First-principles data

[r²SCAN+rVV10] Bi3Y5 (P63/mcm): density = 7.73 g/cm³, decomposition energy (negative if stable) = -11 meV per atom, cohesive energy Ec = 4.56 eV per atom, N(EF) = 0.61 per eV per atom
[r2SCAN meta-GGA] BeAg2SiS4 (Pc): density = 4.11 g/cm³, decomposition energy (negative if stable) = 6 meV per atom, cohesive energy Ec = 3.91 eV per atom
[r2SCAN meta-GGA] NbRuSr2O6 (P4/mbm): density = 6.13 g/cm³, decomposition energy (negative if stable) = 33 meV per atom, cohesive energy Ec = 6.00 eV per atom, N(EF) = 0.18 per eV per atom
[r²SCAN+rVV10] Hf3MgN4 (Pm-3m): density = 11.40 g/cm³, decomposition energy (negative if stable) = -17 meV per atom, cohesive energy Ec = 7.04 eV per atom, N(EF) = 0.14 per eV per atom
[r²SCAN+rVV10] Sr3Bi2O (Cmcm): density = 6.32 g/cm³, decomposition energy (negative if stable) = 42 meV per atom, cohesive energy Ec = 3.96 eV per atom, N(EF) = 0.15 per eV per atom
[r²SCAN+rVV10] Bi2GeTe4 (R-3m): density = 7.31 g/cm³, decomposition energy (negative if stable) = 22 meV per atom, cohesive energy Ec = 2.93 eV per atom; vs observed: density = 7.54 g/cm³ (hexagonal)
[r²SCAN+U] Ti3Pb4TeO13 (R3m): density = 7.80 g/cm³, decomposition energy (negative if stable) = -15 meV per atom
[r²SCAN+U] MoCa6O8 (Fm-3m): density = 3.63 g/cm³, decomposition energy (negative if stable) = 9 meV per atom
[r2SCAN meta-GGA] Sc6TeSe5 (C2/m): density = 5.16 g/cm³, decomposition energy (negative if stable) = 56 meV per atom, cohesive energy Ec = 4.96 eV per atom, N(EF) = 0.57 per eV per atom
[r2SCAN meta-GGA] AuAg2Sr (I4/mmm): density = 9.43 g/cm³, decomposition energy (negative if stable) = 194 meV per atom, cohesive energy Ec = 2.98 eV per atom, N(EF) = 0.36 per eV per atom
[GGA-PBEsol] InZnTi2 (P4/mmm): density = 6.89 g/cm³, decomposition energy (negative if stable) = 2 meV per atom, N(EF) = 1.00 per eV per atom
[r2SCAN meta-GGA] Ag2MgCa6 (Immm): density = 2.69 g/cm³, decomposition energy (negative if stable) = 10 meV per atom, cohesive energy Ec = 2.39 eV per atom, N(EF) = 0.89 per eV per atom